Computed values

With ωB97M(2)//PBE0-D3(BJ), we obtain for the gas-phase reaction Hf(nPr)(NMe2)3 → Hf(NMe2)3 + nPr (remark: not checked against measurements) a bond dissociation enthalpy at 298 K of 321.1 kJ/mol. With PBE0-D3(BJ), we obtain for the gas-phase reaction WMe6 → WMe5 + Me a bond dissociation enthalpy at 298 K of 146.8 kJ/mol and a reaction entropy at 298 K and 1 bar of 193 J/(mol K). With r2SCAN-D4//PBE0-D3(BJ), we obtain for the gas-phase reaction Sb(OH)3 → Sb(OH)2 + OH (remark: not checked against measurements) a bond dissociation enthalpy at 298 K of 370.4 kJ/mol. Calculations on the gas-phase reaction CdF2 → CdF + F with ωB97M-V//PBE0-D3(BJ) yield a bond dissociation enthalpy at 298 K of 436.0 kJ/mol, a Gibbs energy of reaction at 298 K and 1 bar of 395 kJ/mol, a Gibbs energy of reaction at 500 K and 1 bar of 367 kJ/mol and a Gibbs energy of reaction at 700 K and 1 bar of 338 kJ/mol. Calculations on the gas-phase reaction MoO2 → MoO + O with r2SCAN-D4//PBE0-D3(BJ) (remark: not checked against measurements) yield a bond dissociation enthalpy at 298 K of 642.4 kJ/mol. With ωB97M(2)//PBE0-D3(BJ), we obtain for the gas-phase reaction TaBr2 → TaBr + Br (remark: a ground state's spin is unsure; spin-orbit coupling is treated only roughly) a bond dissociation enthalpy at 298 K of 468.6 kJ/mol. Calculations on the gas-phase reaction Ta(NEt)I3 → Ta(NEt)I2 + I with CCSD(T)//PBE0-D3(BJ) yield a bond dissociation enthalpy at 298 K of 335.3 kJ/mol. Calculations on the gas-phase reaction BCpCl2 → BCpCl + Cl with CCSD(T)//PBE0-D3(BJ) (remark: not checked against measurements) yield a bond dissociation enthalpy at 298 K of 492.1 kJ/mol.